Ta in an interstitial position in cubic Y$_2$O$_3$ was studied in r2SCAN with HSE06 band edges (remark: a lower state may be missing; spin-orbit coupling matters here, and is left out; less sure for a partly filled d or f shell; an unsure finite-size correction; the host's gap may be too narrow), where its (+4/+5) charge transition level above the VBM equals 2.76 eV and its (+4/+5) charge transition level below the CBM equals 2.89 eV.

Ta on Ga's site in GaAl7N8 (Cm) (an ordered alloy) was studied in DD-RSH-CAM (remark: spin-orbit coupling matters here, and is left out; less sure for a partly filled d or f shell), where its (+1/+2) charge transition level above the VBM equals 3.82 eV, its (+1/+2) charge transition level below the CBM equals 2.17 eV, its (0/+1) charge transition level above the VBM equals 4.53 eV, its (0/+1) charge transition level below the CBM equals 1.45 eV, its (−1/0) charge transition level above the VBM equals 5.71 eV and its (−1/0) charge transition level below the CBM equals 0.27 eV.

Within HSE06, a pair made of H in an interstitial position and H in an interstitial position in wurtzite AlN (in its lowest form at each charge) (remark: the pair may not be bound; not checked against measurements) is found to have a (0/+2) charge transition level above the VBM of 2.30 eV, a pressure coefficient of the (+2/0) transition level relative to the valence band maximum of -14 meV/GPa and a ∂(E$_{CBM}$ − ε(+2/0))/∂P of 58 meV/GPa.

Within dielectric-dependent range-separated hybrid r2SCAN, the O adatom defect in free-standing monolayer GaTe (remark: depends on the cell's size; the defect holds the carrier little better than the perfect sheet does; the same atoms are lower as another defect; such values missed their lab check) is found to have a (0/+1) charge transition level above the VBM of 0.08 eV, a (0/+1) charge transition level below the CBM of 2.76 eV and a position of the +1/0 defect transition level relative to E$_{vac}$ of -6.01 eV.

N on O's site in free-standing monolayer SnO was studied in HSE06 (remark: the defect holds the carrier little better than the perfect sheet does; an unsure charge correction; such values missed their lab check), where its (−2/−1) charge transition level above the VBM equals 4.52 eV, its (−2/−1) charge transition level below the CBM equals -0.53 eV and its position of the -1/-2 defect transition level relative to E$_{vac}$ equals -1.58 eV.

C in an interstitial position in ordered Hf$_{0.5}$Zr$_{0.5}$O$_2$ (P2$_1$, monoclinic) (an ordered alloy) was studied in DD-RSH-CAM (remark: a lower state may be missing; a charge may not be stable; this method missed its lab check), where its (−2/−1) charge transition level above the VBM equals 4.47 eV and its (−2/−1) charge transition level below the CBM equals 2.27 eV.

A substitutional Mo impurity at the Zn site in wurtzite ZnO (P6$_3$mc, hexagonal) was studied in G₀W₀@r2SCAN + r2SCAN relaxation energies (remark: less sure for a partly filled d or f shell; an unsure finite-size correction; the host's gap may be too narrow; not converged with the cell's size; not checked against measurements), where its (+3/+4) charge transition level above the VBM equals 0.62 eV.

A substitutional Pb impurity at the Si site in low quartz (SiO$_2$) (net spin 0 μB at charge 0 and 1 μB at charge -1) was studied in DD-r2SCAN, where its (−1/0) charge transition level above the VBM equals 6.51 eV and its (−1/0) charge transition level below the CBM equals 4.07 eV.